First-principles data

compound  space group  case  functional  remark  result
Hf(N(CH3)2)3(NH)* → Hf(N(CH3)2)3* + NH* on Hf/N-terminated HfN(100)  -  -  optB88-vdW//rev-vdW-DF2  the same calculation in rev-vdW-DF2 missed its lab check  forward activation barrier from the adsorbed reactant 2.09 eV
pristine (100)-oriented Si0.5Ge0.5 surface with p(2×2)-ordered asymmetric dimers  -  one impact of a neutral 50 eV Ar atom, incident along the normal, aimed at a point 0.1 Å from the highest atom, which is Ge, on a line that passes 0.09 Å from Ge at the top and 1.84 Å from Ge 1.7 Å below the top, slab at 0 K, depths below the host's highest atom, negative above it  r²SCAN molecular dynamics  the slab is thin for this impact; one trajectory, not a mean  projectile depth position (t = 0.8 fs) -3.87 angstrom; projectile depth position (t = 5 fs) -3.22 angstrom; projectile depth position (t = 9.2 fs) -2.57 angstrom; projectile depth position (t = 13.5 fs) -1.92 angstrom; projectile depth position (t = 18.2 fs) -1.29 angstrom; projectile depth position (t = 19.3 fs) -1.19 angstrom
scission of surface-bound Mo(CH2CHCHCH2)3 into surface-bound Mo(CH2CHCHCH2)2 and CH2CHCHCH2 on Mo(110) predosed with O to 11.4 atoms/nm²  -  in-plane cell area 1.75 nm²  harmonic transition-state theory on RPBE//rev-vdW-DF2  the layer has a lower arrangement that the search missed; the barrier may be far too high, as the path may not begin at the reactant's lowest pose; the layer rearranges into a higher form than its reference, and a lower one may exist; only an estimate, as no saddle converged; may be too fast, as any rise to the separated fragments isn't counted  base-10 logarithm of the forward reaction rate constant in s⁻¹ at 200 °C -7.5; base-10 logarithm of the forward reaction rate constant in s⁻¹ at 300 °C -3.8; base-10 logarithm of the forward reaction rate constant in s⁻¹ at 400 °C -1.2
indium gallium oxide (amorphous, 3 In per 1 Ga)  -  In atom (bonded to 6 O at 2.01 to 2.37 Å), quenched, defect-free, sample ID 6  LAK on r²SCAN geometries  such values missed their lab check, which had only other elements; a learned potential made the glass  quadrupole coupling constant C_Q of ¹¹⁵In -249 MHz
fluorinated monoclinic HfO2(-111), with 18.3 F per nm²  -  reaction HfBr4* → Hf vacancy + HfBr4(g) at a top Hf atom (originally bonded to 6 F; already out on the surface, 6.3 Å from its lattice site), in a rebuilt form of the surface, 1.31 nm² cell  RPBE//r²SCAN+rVV10  not checked against measurements; a state may be metastable; the surface has many rebuilt forms, and lower ones may exist; the surface is metastable, as it has a lower form  desorption energy of the volatile etch product 0.42 eV
HfSiO4  I41/amd  Si on Hf's site next to a vacancy of Hf, charge 0, spin 1, about C1 symmetry, nucleus: Si with 4 O at 1.59 to 1.67 Å, part of the defect, 3.97 Å from the atom with the most spin  hybrid DFT (HSE06)  the isotropic part lacks core polarization  isotropic ²⁹Si hyperfine parameter A_iso 0.05 MHz; silicon-29 dipolar hyperfine coupling constant (A∥ − A_iso)/2 -0.20 MHz
PtSi  Pnma  free-standing 1.79 nm thick (001) film, 24 atomic layers, both faces Si-terminated and cut 0.66 Å above the next Pt layer, 300 K, current along [010]  DFT (r2SCAN)  not checked against measurements  ballistic conductance per unit width for a Fermi level shift of -0.2 eV 11.8 G₀/nm; ballistic conductance per unit width for a Fermi level shift of -0.1 eV 11.0 G₀/nm; ballistic conductance per unit width for a Fermi level shift of +0.1 eV 9.88 G₀/nm; ballistic conductance per unit width for a Fermi level shift of +0.2 eV 9.76 G₀/nm
an extra Co atom in amorphous WO3  -  charge +2, Fermi level at mid-gap, mean over cells' lowest sites  DFT (r2SCAN)  not checked against measurements; a learned potential made the glass; the glass settled further in some cells  dissolution energy relative to bulk Co -3.03 eV; solution energy referenced to the isolated Co atom -7.66 eV
amorphous GeSe2  -  one NH3 molecule, at one cell's bottleneck, centred 2.56 Å from the nearest atom of the undisturbed glass, closest contact H to Se 2.45 Å, at the transition state  r²SCAN+rVV10  a learned potential made the glass; a lower path may be missing  guest harm. vib. freq. (7th highest, glass fixed) 530 cm⁻¹; guest harm. vib. freq. (8th highest, glass fixed) 480 cm⁻¹; guest harm. vib. freq. (9th highest, glass fixed) 260 cm⁻¹; guest harm. vib. freq. (10th highest, glass fixed) 230 cm⁻¹; guest harm. vib. freq. (11th highest, glass fixed) 170 cm⁻¹
S adatom on bare TiN(111), Ti-terminated  -  -  r²SCAN+rVV10  not checked against measurements; the slab's magnetism may be an artefact  adatom adsorption energy, E_ads = E(slab+atom) − E(slab) − E(atom) -7.022 eV
one Mn adatom at the triangular-microfaceted B step of the Ag(111) surface  -  -  DFT-PBEsol  the same calculation in r2SCAN+rVV10 missed its lab check on barriers  hop barrier on the terrace at the top of the step 0.048 eV; hopping activation energy along the base of the step 0.267 eV; step-descent barrier by hopping, from the upper step edge 0.466 eV; ES barrier for descent by hopping, E_saddle(step) − E_saddle(terrace) 0.425 eV; step-down diffusion barrier via atomic exchange, relative to the upper-edge site 0.094 eV; Schwoebel barrier for exchange at the step edge (descent saddle less terrace saddle) 0.054 eV
reaction Ru(cod)(CO)3* → Ru(CO)3* + cod* on Ru(0001) precovered with 7.5 O per nm²  -  1.59 nm² cell, cod: 1,5-cyclooctadiene  harmonic transition-state theory on optB88-vdW//rev-vdW-DF2  the same calculation in rev-vdW-DF2 missed its lab check on clean surfaces' barriers; a ligand is bound by another atom than usual; the barrier may be far too high, as the path may not begin at the reactant's lowest pose; only an estimate, as no saddle converged; may be too fast, as any rise to the separated fragments isn't counted  base-10 logarithm of the forward reaction rate constant in s⁻¹ at 200 °C -1.3; base-10 logarithm of the forward reaction rate constant in s⁻¹ at 300 °C 2.0; base-10 logarithm of the forward reaction rate constant in s⁻¹ at 400 °C 4.4
TS of the protolysis VCl4(g) + N2H4(g) → V(NH2NH)Cl3(g) + HCl(g)  -  on the doublet potential energy surface  ωB97X-D3(BJ)  -  H-Cl distance (forming bond) 1.72 angstrom; H–Cl Mayer bond order (forming bond) 0.43
isolated Co adatom on Cu(100) whose top layer contains Cr at a fraction of 1/4  -  -  transition-state theory on r²SCAN+rVV10 with PBEsol's prefactor  not checked against measurements; the added element's arrangement is assumed  Γ_hop per path in the easiest direction at 25 °C 9.6 s⁻¹; Γ_hop per path in the easiest direction at 100 °C 2100 s⁻¹; Γ_hop per path in the easiest direction at 250 °C 930000 s⁻¹; Γ_hop per path in the easiest direction at 400 °C 2.8e+07 s⁻¹
indium gallium oxide (amorphous, 1 In per 2 Ga)  -  O atom (bonded to 1 In and 2 Ga; 3.78 Å from the defect) at an O vacancy holding two H (charge +2; as one H on metal and a hydroxyl; the missing O was bonded to 3 Ga; nearest metals Ga at 2.0 Å, Ga at 2.1 Å, Ga at 2.3 Å, Ga at 2.8 Å and Ga at 3.1 Å)  LAK on r²SCAN geometries  such values missed their lab check; a learned potential made the glass  ¹⁷O quadrupole coupling constant (C_Q) 4.02 MHz
silicon-doped o-Hf0.75Zr0.25O2 (Pbcn), dopant content 3.12% of cation sites  -  cell and ions relaxed to zero stress, single Hf23Zr8SiO64 SQS cell  DFT (r2SCAN)  not checked against measurements  energy relative to the polar orthorhombic Pca2_1 phase 17.4 meV per formula unit